DFT results

YScGaAlN₄ [P2/m, No. 10] by PET-OMAD-S (machine-learned potential) (remark: doubtful: the cell and its end members may not have kept one structure) => energy of mixing ΔE_mix (reference states: YSc₂AlN₄ and YGa₂AlN₄, both in space group P2/m) 62.53 meV/atom